DFT results

When the gas-phase abstraction Al(N(CH3)2)3 + Br → Al(CH3NCH2)(N(CH3)2)2 + HBr is calculated with ωB97X-D3(BJ), the q_Hirshfeld(Al) in product 1 is 0.59 e, the r_Br–H (new bond in product 2) is 1.42 angstrom, the second-product Mayer bond order for the newly created Br–H bond is 0.99 and the Hirshfeld charge at the Br center of the second product is -0.10 e.